DFT results

## Co2AlSn2 (space group P-3m1), +2% biaxial strain in the (10-10) plane, other dimensions held
r²SCAN results
computed bandgap energy: 0.00 eV

## cubic Cr3Si (space group #223)
AM05 results
computed bandgap energy: 0.00 eV
measured: band gap 0 eV (A15, metallic, no gap)